With r²SCAN+rVV10, we obtain for FrRbI₂ (R3̄m) a net magnetic moment μ of 0.00 μB per atom.

With r²SCAN+rVV10, we obtain for LaAgO2 (R-3m) a net magnetic moment μ of 0.00 μB per atom.

Calculations on FeTaV₂O₈ (Cmmm) with r²SCAN+U yield a net magnetic moment μ of 0.00 μB per atom.

Calculations on SrCd₂Ga₂ (I4/mmm) with r²SCAN yield a net magnetic moment μ of 0.00 μB per atom.

Calculations on NaTe (P4₂/mcm) with r²SCAN yield a net magnetic moment μ of 0.00 μB per atom.

With r²SCAN+rVV10, we obtain for Rb₂HgNiCl₆ (C2/m) a net magnetic moment μ of 0.00 μB per atom.

With r²SCAN, we obtain for Ba2RhNbO6 (Cmcm) a net magnetic moment μ of 0.00 μB per atom.

Calculations on YCoSn (Pnma) with PBEsol (remark: the magnetic order is undecided) yield a net magnetic moment μ of 0.00 μB per atom.

With r²SCAN, we obtain for Zr₂VH₆ (I4/mmm) a net magnetic moment μ of 0.23 μB per atom.

Calculations on zirconium dioxide (C2/m) with r²SCAN yield a net magnetic moment μ of 0.00 μB per atom.

Calculations on Ni₆As (P6₃/m) with PBE yield a net magnetic moment μ of 0.00 μB per atom.

With PBE, we obtain for Cu₃BS₃ (Cmc2₁) a net magnetic moment μ of 0.00 μB per atom.

With r²SCAN, we obtain for CsMnIO₆ (P312) a net magnetic moment μ of 0.00 μB per atom.

With PBE, we obtain for WBeB (Pnma) a net magnetic moment μ of 0.00 μB per atom.

With r²SCAN, we obtain for Mn₃Fe₂B₂ (Amm2) (remark: the magnetic order is undecided) a net magnetic moment μ of 0.00 μB per atom.

Calculations on EuBi₃O₄Br₄ (P4mm) with r²SCAN+rVV10 (remark: the magnetic order is undecided) yield a net magnetic moment μ of 0.50 μB per atom.

Calculations on Ra₂SbBr (Fm3̄m) with HSEsol yield a net magnetic moment μ of 0.00 μB per atom.

Calculations on CsRbBr2 (Fm-3m) with r²SCAN+rVV10 yield a net magnetic moment μ of 0.00 μB per atom.

Calculations on Cs₃Tl₂Cd₂F₁₃ (I4/mmm) with r²SCAN yield a net magnetic moment μ of 0.00 μB per atom.

Calculations on silver metavanadate (C2/m) with PBE yield a net magnetic moment μ of 0.00 μB per atom.

With PBE, we obtain for Tl₃CdCl₅ (I4/mcm) a net magnetic moment μ of 0.00 μB per atom.

With PBE, we obtain for Zr₆Os₇Si₅ (Imm2) a net magnetic moment μ of 0.00 μB per atom.

Calculations on Sr₂SbTe (C2/m) with r²SCAN yield a net magnetic moment μ of 0.00 μB per atom.

With r²SCAN+rVV10, we obtain for Ag2In2GeS6 (Cc) a net magnetic moment μ of 0.00 μB per atom.

With r²SCAN, we obtain for SrMn₂SiP (P4/mmm) a net magnetic moment μ of 0.00 μB per atom.

With PBE, we obtain for Li₇Rh₂Ga (Imma) a net magnetic moment μ of 0.00 μB per atom.

Calculations on Al₂BAs₃ (Cmc2₁) with HSEsol yield a net magnetic moment μ of 0.00 μB per atom.

Calculations on perovskite ThTaN₃ with r²SCAN yield a net magnetic moment μ of 0.00 μB per atom.

Calculations on Ba₂OSe (P4/nmm) with r²SCAN+rVV10 yield a net magnetic moment μ of 0.00 μB per atom.

Calculations on Na₃(CO₃)F (I2₁2₁2₁) with r²SCAN yield a net magnetic moment μ of 0.00 μB per atom.

Calculations on Li₂CdPb (R3̄m) with r²SCAN yield a net magnetic moment μ of 0.00 μB per atom.

With r²SCAN+rVV10, we obtain for tetragonal mercury(II) oxide a net magnetic moment μ of 0.00 μB per atom.